Simulation summary

Crystal; Space group; Case; Method; Remark; Result
NiZn5As4; #111; (111) facet; PET-MAD, on structures that it relaxed and DFT didn't; on the NiZn3 side of (111), next to Ni; "Ea(H2(g) dissociative adsorption, MLIP//MLIP) 0.78 eV; transition-state energy for H2 dissociation (MLIP energies and geometries) 0.78 eV"
MgPd; #123; -; r²SCAN; -; "ρ 6.93 g/cm³; atomization energy per atom 3.62 eV per atom; density of states at the Fermi energy 0.323 per eV per atom"
TlInP2; #122; (101) facet; the study of adsorption in HSE06 (starting from r²SCAN+rVV10's structures); -; "hybrid-DFT (HSE06) adsorption energy for *O 0.18 eV; hybrid-DFT (HSE06) adsorption energy for *S -0.47 eV; E_ads(O) − E_ads(S) (HSE06) 0.65 eV"
Ca4Fe14O25; #155; -; r²SCAN+U; -; "ρ 4.49 g/cm³; energy relative to the most stable decomposition products 63 meV atom⁻¹"
As2S5; #43; -; r²SCAN+rVV10, without spin-orbit coupling, over all directions; -; CBM effective mass 0.96 m0
Na6Mg3Si4Se12; #3; (110) facet; r²SCAN+rVV10; -; specific surface energy 0.51 J m⁻²
TlSnNb2S4; #164; -; r²SCAN+rVV10; -; E_f -0.98 eV per atom
GeSiAs; C2/m; -; HSE06; -; calculated band-gap energy 1.25 eV
HgCdTe2; #122; -; HSE06; -; calculated band-gap energy 0.75 eV
RbBe2ScAl6V2O18; R-3m; -; HSE06; -; calculated band-gap energy 4.35 eV
NbIrSi; #216; -; HSE06; -; calculated band-gap energy 1.16 eV
Mn7SiSb2; I4mm; (001) surface, slab: large; RPBE; -; "RPBE-calculated carbon adsorption energy ΔE_C* 3.33 eV; RPBE-calculated oxygen adsorption energy ΔE_O* 1.00 eV; RPBE adsorption energy difference E_ads(C) − E_ads(O) 2.33 eV"
Bi4AuMo2ReO16; #1; -; r²SCAN; -; average volume per atom 14.9 Å³ per atom
Mg3HgS2Cl4; C2/m; -; HSE06; -; average volume per atom 26.1 Å³ per atom
CrB-type NiB; -; (010) facet, slab: large; r²SCAN; -; "r²SCAN adsorption energy of H -0.06 eV; r²SCAN adsorption energy of S -0.96 eV; r2SCAN-calculated ΔΔE_ads(H − S) 0.90 eV"
MgMo2O6; P42/mnm; -; HSE06; -; calculated band-gap energy 2.23 eV